Calculated properties

| Compound | Symmetry | Theory | Result |
|---|---|---|---|
| Sr6Bi2NS | Fm-3m | r2SCAN+rVV10 | unscreened intraband plasma energy 2.75 eV; lowest-energy plasmon 5.36 eV; solar absorptance αs (opaque) 68 %; visible transmittance T_vis at a film thickness of 10 nm 63 %; average interband ε₂ between 800 and 2500 nm 4.8 |
| Ag6 Si2 Sr1 | P4/mmm, tetragonal | r²SCAN | unscreened intraband plasma energy 5.34 eV; smallest eigenvalue of the unscreened plasma frequency tensor 5.18 eV; LSPR quality factor −ε′/ε″ (λ = 633 nm) 0.42; solar absorptance αs (opaque) 37 %; visible transmittance T_vis at a film thickness of 10 nm 31 %; width of the photon-energy range with hyperbolic dispersion 0.00 eV |